Simulation summary

Task: estimate the DFT (r2SCAN) result for Nd2Ti2O5S2 in I4/mmm (remark: 4f moments left out).
Answer: net magnetization 0.0 μB per atom